When the gas-phase reaction CF3CF2CH3⁺ → CF3CF2CH2⁺ (rearranged) + H (parent molecule: 1,1,1,2,2-pentafluoropropane) is calculated with ωB97M-V//ωB97X-D3(BJ) (remark: not checked against measurements), the energy change on dissociation at 0 K is 1.11 eV.
We ran optB88-vdW//rev-vdW-DF2 on AlH2I* → AlH2* + I* on the Al-terminated Al3Ta(110) surface (remark: this method puts whole depositions too far uphill) and found that its reaction energy E_rxn, non-interacting separate adsorbates is 0.43 eV.
We ran ωB97M-V without VV10//ωB97X-D3(BJ) on gaseous Co(acac)2 (name: bis(acetylacetonato)cobalt) (remark: not checked against measurements) and found that its mean static electronic polarisability is 24.9 Å^3.
When the solute GeF3-GeH3 in liquid H2O (before any attack on the bond shown by the dash) is calculated with B3LYP-D4/C-PCM, the Ge–Ge distance to the leaving group is 2.462 Å.
We ran transition-state theory on r2SCAN+rVV10 on the reaction TaCl5 → TaCl4* + Cl* at a full inhibitor layer of (dimethylamino)trimethylsilane (bound by SiMe3(NMe2) → SiC5H14N* + ½ H2; 2.0 per nm²) on clean W(110) (1.48 nm² cell, gas at 10 Pa) (remark: not checked against measurements; from a constrained structure, not a true saddle; the inhibitors move aside, over an unknown barrier; the top may be a constrained point on the way into the layer; with estimated vibrations) and found that its log10 of the net turnover frequency in s⁻¹ at 250 °C, neglecting competing reactions is 4.0, its log10 of the net turnover frequency in s⁻¹ at 400 °C, neglecting competing reactions is 3.4 and its log10 of the net turnover frequency in s⁻¹ at 550 °C, neglecting competing reactions is 2.8.
When Zn segregant at the N-terminated Cu(111)/TiN(111) coincidence interface (most stable site, one solute atom per 0.66 nm², matched at 4:3 surface cells, rotated by 30°, TiN strained by -2.4% and -2.4%) is calculated with r2SCAN meta-GGA (remark: an idealized interface, with no sites tried inside the TiN), the distance from the Zn solute to the nearest Cu atom is 2.45 Å, the Bader charge of the Zn solute is 0.26 e and the Voronoi cell volume of the Zn solute is 11.5 Å^3.
When subsurface oxygen occupying an interstitial position in Rh(111) (1.8 O atoms/nm², most stable site 2.15 to 4.3 Å deep) is calculated with rev-vdW-DF2 (remark: this method missed its lab check on pure metals), the absorption energy E_abs (O from gaseous H2O minus H2, negative values exothermic) is 3.50 eV and the E_rel with respect to O_ads is 3.35 eV.
We ran transition-state theory on optB88-vdW//r2SCAN+rVV10 on tetrakis(dimethylamido)hafnium adsorbed on a full inhibitor layer of iodoethane (bound by EtI → C2H5* + I*; 1.7 per nm²) on amorphous HfO2 with 6.7 OH/nm² (1.19 nm² cell, gas at 10 Pa) (remark: not checked against measurements; crowded by its periodic images; one patch of a glass that a learned potential made; with estimated vibrations) and found that its log10 of the equilibrium fractional coverage by the intact molecule at 250 °C, ignoring reactions is -13.2.
We ran HSE06 on r2SCAN geometries on a Ga atom (neighbours O at 1.84, 1.86, 1.86 and 1.87 Å; nearest metal In at 3.01 Å; 2.39 Å from the defect) at interstitial H (charge +1; as a hydroxyl; nearest metals Ga at 2.4 Å, Ga at 2.5 Å, In at 2.7 Å, Ga at 2.8 Å and In at 3.5 Å) in amorphous InGaZnO4 of low density (5.53 g/cm³) (remark: such values missed their lab check; a learned potential made the glass) and found that its ⁷¹Ga C_Q is -17.4 MHz and its quadrupole asymmetry parameter η is 0.69.
We ran RPBE//rev-vdW-DF2 on MoO2Br2 on Mo/N-terminated β-Mo2N(001) (remark: the same calculation in rev-vdW-DF2 missed its lab check) and found that its adsorption energy E_ads (negative = bound) is -3.61 eV and its formation energy w.r.t. Mo(s) + HBr(g) + H2O(g) + H2(g) is -4.49 eV.
When the gas-phase reaction GaBr3(py) → GaBr3 + pyridine (py: pyridine) is calculated with CCSD(T)//PBE0-D3(BJ), the ΔH_diss(298 K) of the bond is 140.9 kJ mol⁻¹.
We ran RPBE//r2SCAN+rVV10 on Ge(111):H (one H per top Ge atom) after 2.4 nm⁻² of the H is displaced by I (1.25 nm² cell) (remark: r2SCAN+rVV10 missed its lab check on level shifts) and found that its shift of the vacuum level from the unmodified surface, relative to the potential deep in the slab is 0.59 eV.
When the recoil ejection of Br from the surface of H-passivated Si(111) (one H per top-layer Si) after substitution of Br for H at 2.6 nm⁻² (kick along the outward normal to the Br atom, which has 1 Br-Si bond to the surface and is outermost, 1.15 nm² cell at 0 K, one trajectory after a recoil of 4.817 eV) is calculated with r2SCAN molecular dynamics, the outward normal displacement of Br at t = 16.19 fs is 0.53 Å, the outward normal displacement of Br at t = 33.79 fs is 1.03 Å, the outward normal displacement of Br at t = 55.79 fs is 1.54 Å, the outward normal displacement of Br at t = 82.19 fs is 2.02 Å and the outward normal displacement of Br at t = 117.39 fs is 2.51 Å.
When an O atom (neighbours In at 2.06 Å (which has 5 O), In at 2.10 Å (6 O), In at 2.11 Å (5 O)) in amorphous phase of In-Ga-Zn-O with 10:1:1 cation stoichiometry (defect-free, quenched sample 1, 1 eV broadening, energy scale calibrated to ZnO's measured peak) is calculated with r2SCAN with a full core hole (remark: not checked against measurements; a learned potential made the glass), the O K-edge XAS peak cross-section (1st of 3 peaks) is 1.02 Mb, the σ_peak (O K-edge, 2nd of 3 peaks) is 0.70 Mb and the maximum cross-section of the 3rd of 3 peaks in the O K-edge absorption spectrum is 0.80 Mb.
When tris(dimethylamino)silane adsorbed on clean Cu(111) (0.88 nm² cell) is calculated with RPBE//r2SCAN+rVV10 (remark: not checked against measurements), the E_ads of the molecule (negative = bound) is 1.18 eV.
We ran optB88-vdW//rev-vdW-DF2 on cyclic CCHCH(O)CH2CH2CH adsorbed on the Ru(0001) surface (remark: the same calculation in rev-vdW-DF2 missed its lab check) and found that its reaction energy to form it from the gases H2O, CH4 and H2 is 4.98 eV.
When an O atom (bonded to 1 Si at 1.71 Å and 2 Hf at 2.08 to 2.12 Å; 2.0 Å from the defect's centre; 0.1 Å into the monoclinic HfO2 from the interface) at an O vacancy (charge -1; spin moment 1 μB; 0.2 Å into the monoclinic HfO2 from the interface) in a stack of m-HfO2(001) on a-SiO2 is calculated with PBEsol ΔSCF on HSE06 geometries (remark: atoms' shifts narrowly missed their lab check; one small model of the interface), the O 1s initial-state shift referenced to the same atom without the defect is -0.31 eV and the final-state component of the O 1s CLS vs. the same atom in the defect-free cell is -0.40 eV.
When the point defect V_O in theta-Al2O3 (charge -1, spin 1/2, on the O site with 3 Al at a mean 1.79 Å, about Cs symmetry, nucleus: O with 4 Al at 1.80 to 2.00 Å, 1.96 Å from the atom with the most spin) is calculated with HSE06 hybrid DFT, the ¹⁷O Fermi contact term is -3.81 MHz, the ¹⁷O anisotropic HFCC A_aniso (A∥ = A_iso + 2A_aniso) is -0.32 MHz, the eQV_zz/h at the ¹⁷O nucleus is -1.04 MHz, the η is 0.22, the integrated spin magnetization in the atom's Voronoi volume is 0.001 electrons and the net p-electron spin within the atom's projector augmented-wave sphere is 0.001 electrons.
When the open ledge with line direction [11-2] on the (111)-oriented surface of NiSi2 (fluorite structure, unreconstructed, terrace ending in a whole Si-Ni-Si layer, one layer high, from the vicinal (132) surface with terraces 7.6 Å wide, lowest-energy edge termination in PBEsol at midway chemical potentials, whose least coordinated atom is Si with 5 neighbours, stoichiometric) is calculated with LDA on rescaled PBEsol geometries (remark: the same calculation in r2SCAN+rVV10 missed its lab check), the formation energy per step-edge period is 1260 meV and the formation energy per unit length of step edge is 191.8 meV/Å.
When a surface Al atom (bonded to 3 N, and to Cl of the adsorbate; 1.7 Å below the adsorbate-free surface's top heavy atom) beside reacted AlMe2Cl (split into C2H6Al (on Al and F) and Cl (on Al)) on F/AlN(0001) at θ = 0.75 F per surface Al (coverage 1.00 per nm²) is calculated with r2SCAN ΔSCF on r2SCAN+rVV10 geometries (remark: its lab check passed, but had no case like this; the slab has an unscreened polarization field; the slab's own field lowers the top's lines by roughly 0.55 eV against the substrate's; other products may be lower), the ΔEB(Al 2p3/2) relative to the substrate line is -0.12 eV and the Al 2p3/2 initial-state shift vs. the substrate line is -0.26 eV.
We ran r2SCAN+rVV10//rev-vdW-DF2 on the elementary step MoO2Cl2* + H* → MoO2Cl* + HCl* on hexagonal MoSi2(10-11) with Si termination (remark: the same calculation in rev-vdW-DF2 missed its lab check; the saddle is only one stage's, and another may be higher; DFT didn't follow the whole path) and found that its activation energy relative to the separately adsorbed reactants is 1.63 eV.
We ran harmonic transition-state theory on RPBE//rev-vdW-DF2 on CH3 transfer from adsorbed Si(CH3)(OC(CF3)(CHC(CF3)(O))) to the Ir(111) surface leaving adsorbed SiOC(CF3)(CHC(CF3)(O)) and found that its log10 of the forward rate coefficient in s⁻¹ at 200 °C is 0.9, its log10 of the forward rate coefficient in s⁻¹ at 300 °C is 3.1, its log10 of the forward rate coefficient in s⁻¹ at 400 °C is 4.6 and its base-10 logarithm of the per-site reverse rate constant in s⁻¹ at 300 °C and unit coverages is 8.5.
When gaseous Ga(hfac)⁻ (doublet, anion of: (hexafluoroacetylacetonato)gallium) is calculated with ωB97X-D3(BJ), the Ga Hirshfeld charge is 0.10 e, the Hirshfeld charge on the hexafluoroacetylacetonato ligand is -1.1 e, the Hirshfeld spin density on Ga is 0.01 and the Hirshfeld spin population on the hexafluoroacetylacetonato ligand is 0.99.
When F_i-F_i in alpha-quartz SiO2 (P3_221) (charge -1, spin 1/2, about C1 symmetry, nucleus: F with 1 Si at 1.66 Å, part of the defect, 3.49 Å from the atom with the most spin) is calculated with PBEsol on HSE06 geometries (remark: this charge is never the stable one; HSE06, which gave the structure, may spread the hole too far), the integrated spin magnetization in the atom's Voronoi volume is 0.023 electrons.